[r2SCAN+U+rVV10] delafossite CuGaO2 [R-3m]: calculated density = 6.34 g/cm^3, energy relative to competing phases = -33 meV per atom [experiment: density = 6.034 g/cm³ (X-ray)]
[DFT-r2SCAN] HoTiSi [P4/nmm]: calculated density = 6.57 g/cm^3, energy relative to competing phases = -36 meV per atom, DOS at EF = 0.41 per eV per atom
[DFT-r2SCAN] SrBiO3 [P21/c]: calculated density = 7.39 g/cm^3, energy relative to competing phases = -3 meV per atom, atomisation energy per atom = 4.52 eV per atom
[DFT-r2SCAN] ZnGaPS [R3m]: calculated density = 4.12 g/cm^3, energy relative to competing phases = 25 meV per atom, atomisation energy per atom = 3.39 eV per atom
[DFT-r2SCAN] Pb3Zn3V2TeO14 [P321]: calculated density = 6.30 g/cm^3, energy relative to competing phases = -18 meV per atom, atomisation energy per atom = 4.62 eV per atom [experiment: density = 6.343 g/cm³ (trigonal, X-ray density)]
[SCAN] MgTiF6 [R-3]: calculated density = 3.00 g/cm^3
[DFT-r2SCAN] Ba2Ru3O10 [C2/m]: calculated density = 5.71 g/cm^3, energy relative to competing phases = 60 meV per atom, atomisation energy per atom = 5.09 eV per atom
[DFT-r2SCAN] CsCl-type CoGa: calculated density = 9.17 g/cm^3, atomisation energy per atom = 3.97 eV per atom, DOS at EF = 0.313 per eV per atom
[DFT-r2SCAN] Al2CS [R-3m]: calculated density = 2.56 g/cm^3, energy relative to competing phases = -31 meV per atom, atomisation energy per atom = 5.16 eV per atom
[DFT-r2SCAN] beta-HfB2O5: calculated density = 6.85 g/cm^3, energy relative to competing phases = -24 meV per atom, atomisation energy per atom = 7.16 eV per atom
[DFT-r2SCAN] L10 MnPd: calculated density = 9.12 g/cm^3, energy relative to competing phases = -79 meV per atom, atomisation energy per atom = 4.21 eV per atom, DOS at EF = 0.11 per eV per atom
[DFT-r2SCAN] SrCu6As4 [I4/mmm]: calculated density = 6.96 g/cm^3, energy relative to competing phases = 19 meV per atom, atomisation energy per atom = 3.60 eV per atom, DOS at EF = 0.31 per eV per atom